Calculated properties

Formula & Symmetry & Case & Theory & Remark & Result \\
\hline
otherwise saturated Cl/Si(001)-(2×1) surface & - & reaction C2H4(g) → C2H4* (addition to dangling bonds; one C atom bonds to each site) at the two atoms of one dimer (bare Si and bare Si), 2.36 nm² cell & rev-vdW-DF2//r2SCAN+rVV10 & r2SCAN+rVV10 missed its lab check on barriers & activation barrier (from the adsorbed state) 0.07 eV; transition-state energy (relative to the separated reactants) -0.89 eV; reverse barrier 1.50 eV \\
cleavage of free ZrH₂Cl⁺ into ZrH₂ and Cl with the charge retained on the Cl fragment & - & - & ωB97M-V//ωB97X-D3(BJ) & not checked against measurements & dissociation energy at 0 K 10.85 eV \\
AlHI₂_ad → AlI₂_ad + H_ad on Al-terminated γ-TiAl (110) & - & - & rev-vdW-DF2 & this method missed its lab check & activation barrier from the adsorbed reactant 0.13 eV; energy of the transition state relative to the gas-phase reactant -2.15 eV \\
an isolated pair of neutral Li and Pb atoms & - & lowest electronic state found, relative to the separate atoms & scalar-relativistic Hartree-Fock & not checked against measurements; lacks spin-orbit coupling, which matters here & interaction energy (2.2 Å apart) -0.455 eV \\
Nb₅Pd₄P₄ & No. 87 & r2SCAN structure & r2SCAN + spin-orbit coupling + Boltzmann transport with a constant mean free path & the same calculation in r2SCAN missed its lab check & apparent carrier density from the size of the mean Hall coefficient at 295 K 2.20 ×10²² cm⁻³; Hall mobility at 295 K per nm of mean free path 1.19 cm²/(V s) \\
zinc-blende GaAs & No. 216 & Si(Ga), charge +1 & PBEsol (partly with r2SCAN force constants) + T-matrix & not checked against measurements; the defect's scattering is probably a little low; a weak resonance can come from the cell's size & resonant phonon-scattering frequency 3.3 THz \\
an adlayer of AlCl on Al-terminated Al3Ti(110) & - & 1.4 nm² cell & r2SCAN+rVV10//rev-vdW-DF2 & not checked against measurements & mean adsorption energy per adsorbate (negative if bound) (0.7 per nm²) -2.51 eV; mean adsorption energy per adsorbate (negative if bound) (2.9 per nm²) -2.48 eV; mean adsorption energy per adsorbate (negative if bound) (5.7 per nm²) -2.42 eV; mean adsorption energy per adsorbate (negative if bound) (7.1 per nm²) -2.39 eV; mean adsorption energy per adsorbate (negative if bound) (10.0 per nm²) -2.21 eV \\
slab model of the tetragonal Hf₀.₅Zr₀.₅O₂ (100) surface (P42/nmc, free-standing, 8 cation layers) & - & indexed on a 3.6 × 3.6 × 5.2 Å cell, Hf and Zr in alternate planes, at +3% biaxial strain, bare & one-shot HSE06 on r2SCAN+rVV10 orbitals and geometries & not checked against measurements; it may have no barrier to the lower form; only metastable; the k-mesh can miss a band edge & ionisation energy (mean of both faces) 7.28 eV; electron affinity (mean of both faces) 1.92 eV; calculated band gap (counting any surface states) 5.36 eV \\
gaseous GeMe3(NH2) & - & name: aminotrimethylgermane & ωB97M-V//ωB97X-D3(BJ) & - & change in the cation's energy on relaxing from the neutral's geometry -0.64 eV \\
B-doped SiGe (F-43m, 3.7×10²⁰ cm⁻³, 1.56% of Ge sites substituted) & - & ordered alloy, periodic array of neutral dopants, at the undoped r2SCAN lattice, no spin-orbit coupling & LAK on r2SCAN geometries & not checked against measurements & dopant scattering potential for holes (rms matrix element times cell volume, between states 0.49 Å⁻¹ apart and 0.26 eV from the band edge) 14 eV Å³ \\
reaction Ru(acac)2(CO)2(g) + 4 Al(CH3)2Cl(g) + H2(g) → RuAl2(s) + 2 Al(CH3)Cl2(g) + 2 CH3CCC(CH3)O(g) + 2 CO(g) + 6 CH3(g) + 2 H2O(g) & - & acac: acetylacetonate & ωB97M-V with measured sublimation enthalpies and rev-vdW-DF2's formation energy of the solid & this method missed its lab check & reaction enthalpy at 298 K 13.44 eV \\
β-Ga₂O₃ & - & Mg(Ga), charge +1, spin 1, on the Ga site with 6 O at a mean 2.00 Å, about C1 symmetry & DD-PBE0 on HSE06 geometries & - & net spin on all the Ga atoms -0.04 electrons; net spin on all the Mg atoms -0.01 electrons; net spin on all the O atoms 2.05 electrons \\
C & Fd-3m & Ba on C's site & DD-RSH-CAM & not converged with the cell's size & transition level above valence band (+2/+1) 1.51 eV; transition level below conduction band (+2/+1) 4.04 eV; transition level above valence band (+1/0) 1.92 eV; transition level below conduction band (+1/0) 3.64 eV; transition level above valence band (0/-1) 3.74 eV; transition level below conduction band (0/-1) 1.82 eV \\
TiO₂ in non-crystalline form & - & reaction Ti-O + H2 → Ti-H + H-O of one molecule with one Ti-O bond, at one 1.92 Å bond picked as typical, with the attacked Ti bonded to 6 O, and the leaving O to 3 Ti at angles of 102° and 160° to the bond, with the molecule beside it, before it reacts & r2SCAN+rVV10 & a learned potential made the glass & distance from the attacked Ti to the leaving O 1.92 Å; distance from the attacked Ti to the molecule's attacking H 5.77 Å; distance from the molecule's attacking H to the transferred H 0.75 Å; distance from the leaving O to the transferred H 4.72 Å \\
adsorbed CHCHCHC on Pt(111) & - & - & rev-vdW-DF2 & - & shortest bond from adsorbate C to surface Pt 1.97 Å; longest C-C bond length within the adsorbate 1.45 Å; longest C-H bond length within the adsorbate 1.10 Å \\
bare NiSi(010), in the setting Pnma, whose b is the shortest axis & - & N atom (bonded to H and 2 C, and to Si of the surface) of intact adsorbed HNEtMe, coverage 0.89 per nm² & RPBE ΔSCF on r2SCAN+rVV10 geometries & not checked against measurements; the thin slab distorts; the surface is metastable, as it has a lower form & core-level N 1s binding-energy shift (relative to N bonded to H and 2 C in gaseous HNEtMe, after adding the adsorbate-free surface's work function) 0.82 eV \\
O-site vacancy at the (010)-plane 180° domain wall in Pca2₁ orthorhombic Hf₀.₅Zr₀.₅O₂ & - & with the tetragonal pattern reversed and the polar layers in register, which is locally Pbca, cations ordered in planes that alternate along c, charge 0, defect at (0.25, 0.75, 0.25) of the non-polar parent's cell, 3-fold O site, one defect per 53 Å² of wall, wall moving with oxygen crossing the cation plane & LDA on r2SCAN+rVV10 geometries & not checked against measurements & barrier for the wall to step through the defect (easier direction) 0.685 eV; barrier for the wall to step through the defect (harder direction) 0.757 eV; highest overall climb for the wall to pass the defect (easier direction) 0.809 eV; highest overall climb for the wall to pass the defect (harder direction) 0.829 eV; barrier for the same area of wall without the defect 0.766 eV \\
surface decomposition of SiFI* to SiF* + I* on the Si termination of NiSi₂(111) & - & - & r2SCAN+rVV10//rev-vdW-DF2 & not checked against measurements & reaction energy (each species adsorbed separately) -0.20 eV \\
Pd on Pt's site beside a vacancy of Se in free-standing monolayer 1T-PtSe2 & - & - & hybrid DFT (HSE06) & such values missed their lab check & transition level above valence band (-1/-2) 2.33 eV; transition level below conduction band (-1/-2) -0.35 eV; transition level relative to the vacuum level (-1/-2) -3.80 eV \\
O⁻ formation from gaseous WO₂Cl by electron-induced ion-pair dissociation, leaving WOCl⁺ & - & - & ωB97M-V//ωB97X-D3(BJ) & not checked against measurements & thermochemical threshold energy at 0 K 14.05 eV \\
reaction Ru(PhEt)(chd)* → Ru(cyclo[C(CHCH3)CHCHCHCHCH])(chd)* + H* on Ru(0001) precovered with 1.3 PhEt per nm² & - & 1.59 nm² cell, PhEt: ethylbenzene, chd: 1,3-cyclohexadiene & RPBE//rev-vdW-DF2 & any barrier to entering the layer is left out & energy of the transition state relative to the gas-phase reactant 2.21 eV \\
isolated system of one neutral silver atom and one neutral lanthanum atom & - & lowest electronic state found, the interaction energy over the bare nuclei's repulsion & scalar-relativistic r2SCAN & not checked against measurements; r2SCAN's free La atom has a configuration that isn't the lowest in CCSD(T) & screening function (1.1 Å apart) 0.00483; screening function (1.2 Å apart) 0.00333; screening function (1.3 Å apart) 0.00231; screening function (1.4 Å apart) 0.00161; screening function (1.5 Å apart) 0.00112; screening function (1.6 Å apart) 0.000767 \\
gas-phase reaction Al(N(CH3)2)Cl2 → Al(CH3NCH2)Cl2 + H & - & - & a collision-limit estimate on ωB97M-V//PBE0-D3(BJ) with Lindemann falloff & not checked against measurements & log10 of an upper bound on the rate constant in s⁻¹ (300 °C, in 100 Pa of N2) -16.9 \\
gas-phase reaction CH3C(CH2)NCCH2 → CH2CCH2 + CH2CNH & - & - & PBE0-D3(BJ) & not checked against measurements & reaction enthalpy at 298 K 147.5 kJ/mol; reaction entropy at 298 K and 1 bar 158 J/(mol K) \\
aqueous cleavage of the In-N bond of [In(OH)3-NH2]⁻ (a cluster model of InN in an alkali) by H2O2 (keeping its O-O bond) & - & 3 further explicit waters, etchant at 1 mol/L, a path on which the metal first binds the new group & LC-ωPBE-D3(BJ)/SMD//B3LYP-D4 & this method missed its lab check; includes the metal's uptake of water; the metal may hold too few waters & Gibbs energy of the reactant complex relative to the separated reactants (25 °C) -62.4 kJ/mol; Gibbs energy of the first transition state relative to the separated reactants (In-O forms and 2 H transfers, 25 °C) -44.3 kJ/mol; Gibbs energy of the intermediate relative to the separated reactants (with the bond whole and a new group other than water on the metal, 25 °C) -62.7 kJ/mol; Gibbs energy of the second transition state relative to the separated reactants (In-N breaks, 25 °C) -26.3 kJ/mol; Gibbs energy of the product complex relative to the separated reactants (25 °C) -38.1 kJ/mol \\
isolated Mo adatom on Ta(110) under 3% biaxial compressive strain & - & - & r2SCAN+rVV10 & - & distance to the nearest Ta atom (at its lowest site) 2.47 Å; height above the clean surface's outermost atom (at its lowest site) 1.70 Å; Bader charge (at its lowest site) -0.48 e; magnitude of its Hirshfeld spin moment (at its lowest site) 0.00 μB \\
a free-standing (111) film of 5 cation layers cut from rhombohedral (R3) HfO2 & - & indexed on a 5.1 × 5.1 × 5.1 Å cell, with 4 H2O taken up on each face per 44 Å² cell, faces named by its polarization as cut & one-shot HSE06 on r2SCAN+rVV10 orbitals and geometries & not checked against measurements; the film left that phase as it relaxed, and what it became depends on the search & excess energy per surface area (mean of both faces, relative to the crystal and free H2O at 0 K) -0.581 J/m²; energy relative to the bulk monoclinic (P21/c) phase and free H2O at 0 K 51.2 meV per cation \\
substitutional Mg on the Ga site at the 180° domain wall lying in the (10-10) plane of wurtzite GaN & - & the zigzag inversion boundary IDB*, charge -1, one defect per 197 Å² of wall & r2SCAN+rVV10 & - & shortest bond of Mg (at its best place at the wall) 2.01 Å; Bader charge of Mg (at its best place at the wall) 1.70 e; shortest bond of Mg (in its preferred domain) 2.03 Å; Bader charge of Mg (in its preferred domain) 1.70 e \\
initially bare NiAl(110), after adsorbing 1.1 O per nm² & - & removal of one surface atom as Ni(g), 0.92 nm² cell & rev-vdW-DF2//r2SCAN+rVV10 & not checked against measurements; an upper bound & removal energy (at the easiest site found, with any ligands taken from the surface) 5.40 eV \\
t-phase (P42/nmc) ZrO₂ with Gd and Ga dopants on 3.12% and 3.12% of the cation sites and compensating vacancies on 1.56% of the O sublattice & - & stress-free, one quasi-random Zr30GdGaO63 cell & DFT (r2SCAN) & not checked against measurements & shortest edge of the pseudocubic cell 5.099 Å; middle edge of the pseudocubic cell 5.103 Å; longest edge of the pseudocubic cell 5.216 Å \\
HfC & No. 225 & Cu dissolved, rich limits set by the pure elements or spontaneous vacancies, ignoring other compounds & optB86b-vdW on r2SCAN geometries & not checked against measurements & equilibrium activation energy of diffusion as an interstitial, from its most stable site (Hf-rich) 5.06 eV; equilibrium activation energy of diffusion as an interstitial, from its most stable site (C-rich) 3.64 eV \\
bare TiN(100) versus methylated amorphous SiO2 (a model of SiOCH), with 2.8 Si-CH3 and 1.4 OH per nm² & - & initial uptake of bis(ethylcyclopentadienyl)ruthenium after the inhibitor trimethoxy(phenyl)silane (100 Pa; a full layer wherever it stays), precursor at 10 Pa & transition-state theory on r2SCAN+rVV10 (no better than guessing on published processes) & this method missed its lab check on sticking probabilities; first steps on ideal surfaces, not a film's selectivity; one patch of a glass that a learned potential made; the limits are for a further step that takes 1 s or no time; the slab may have a lower form; this approach missed its lab check on selectivity; uptake on SiOCH may be too high; uptake on TiN(100) may be too low & lower limit of log10 of the uptake rate on TiN(100) over that on SiOCH (350 °C) 8.9; upper limit of log10 of the uptake rate on TiN(100) over that on SiOCH (350 °C) 12.5 \\